DFT results

Crystal	Symmetry	Method	Remark	Highest zone-center phonon frequency [cm-1]
ordered W0.5Mo0.5N	P3m1, No. 156	PET-OMAD-S (machine-learned potential)	without LO-TO splitting	737
PdNiGeSi	Pmn21	DFT-PBE	without LO-TO splitting	328
La2PtAu	Amm2, No. 38	PET-OMat-S (machine-learned potential)	without LO-TO splitting	124
CdMnSeTe	R3m, No. 160	PET-OMat-S (machine-learned potential)	not the ground state; without LO-TO splitting	172
VGe2Sb	R3m, No. 160	PET-MAD-S 1.6 (machine-learned potential)	without LO-TO splitting	256
RuNiSi2	P2_1, No. 4	DFT-PBEsol	without LO-TO splitting	441
HfMoN2	P-6m2, No. 187	PET-OMAD-S (machine-learned potential)	without LO-TO splitting	577
NiCuAl	P3m1, No. 156	DFT-PBE	without LO-TO splitting	331